| Crystal | Symmetry | Case | Method | Remark | Result |
|---|---|---|---|---|---|
| amorphous InGaZnO4 | - | O atom (bonded to 3 In and 1 Ga at 1.91 to 2.33 Å), defect-free, quenched sample 6 | HSE06 on r2SCAN geometries | such values missed their lab check; a learned potential made the glass | nuclear quadrupole coupling constant C_Q of ¹⁷O 2.52 MHz |
| α-cristobalite SiO2(101) surface with 4.9 single silanol groups per nm² | - | Mo atom (in C10H23MoN3; bonded to 3 N, and to O of the surface) of the adsorbed product of the step O-Mo(NtBu)2(NMe2)* + O → O-Mo(NtBu)2(NMeCH2)* + OH (earlier: Mo(NtBu)2(NMe2)2 binds at O-H and loses NMe2 as HNMe2), coverage 0.61 per nm² | PBEsol ΔSCF on r2SCAN+rVV10 geometries | not checked against measurements; the product may have lower forms; about the mean of a spin-split line; less sure for a transition metal in a compound | core-level Mo 3d5/2 binding-energy shift (relative to Mo bonded to 4 N in gaseous Mo(NtBu)2(NMe2)2) 0.46 eV |
| monoclinic ZrO2 | P21/c, #14 | N_i migration, path: the lowest for long-range travel within one plane, charge +3 | r²SCAN | not checked against measurements | minimum eigenvalue of ΔPij = Pij(saddle) − ⟨Pij(ground state)⟩, averaged over orientations, P being the elastic dipole tensor (positive for expansion) 0.7 eV; ΔP2 (ΔP1 ≤ ΔP2 ≤ ΔP3), principal values of the saddle-point elastic dipole minus the orientation-averaged ground-state dipole, positive = expansive 6.0 eV; maximum eigenvalue of the elastic dipole difference P_saddle − ⟨Pgs⟩, with ⟨ ⟩ the average over orientations (positive = expansive) 14.6 eV |
| H-terminated Si(110) (one H per top Si atom) with 7.2 H per nm² replaced by Cl | - | 1.25 nm² cell | r2SCAN+rVV10 | from a provisional projection | initial-state average ICOHP of the back bonds to Si left unbroken, for surface Si that gains 1 added Cl neighbours -5.56 eV; final-state average ICOHP of the unbroken back bonds to Si of surface Si atoms having 1 added Cl neighbours -5.57 eV |
| CH3C(CH3)CHC(CH3)CH3 adsorbed on Ru(10-15) | - | - | rev-vdW-DF2 | this method missed its lab check | formation energy referenced to gas-phase CH4 and H2 3.19 eV |
| a shorted capacitor of wurtzite AlN (0001) between C-ended TiC(111) electrodes | - | 8 cation planes thick, rock-salt TiC strained to fit the film, abrupt single-domain model | LDA on r2SCAN+rVV10 geometries | the same calculation in HSE06 missed its lab check | n-type SBH (polarization away from the interface) 1.15 eV; Φn (P pointing toward the interface) 3.54 eV; hole Schottky barrier height with polarization pointing away from the interface 3.24 eV; Φp (P pointing toward the interface) 0.85 eV |
| wurtzite GaN | P63mc | Al migration by the vacancy mechanism, path: the lowest for long-range travel within one plane, on Ga's site, paired with a vacancy of Ga, charge -3 | r²SCAN | a rival form or path lies close; not checked against measurements | migration volume (positive if pressure raises the barrier) -3.3 Å^3; strain derivative of the migration barrier for biaxial strain in the (001) plane (tensile positive) 77 meV/%; lower limit over orientations of the slope of hopping barrier versus tensile strain, uniaxial loading along [100] -25 meV/%; upper limit over orientations of the slope of hopping barrier versus tensile strain, uniaxial loading along [100] 128 meV/% |
| amorphous In-Ga-Zn oxide (In:Ga:Zn = 1:3:2) | - | 24 Zn atoms, defect-free, quenched sample 1 | r²SCAN | such values missed their lab check; a learned potential made the glass | mean absolute ⁶⁷Zn quadrupolar coupling constant C_Q over all sites 21.4 MHz; mean abs(C_Q) of ⁶⁷Zn (19 sites, Zn–O CN = 4) 22.2 MHz; mean abs(C_Q) of ⁶⁷Zn (5 sites, Zn–O CN = 5) 18.4 MHz |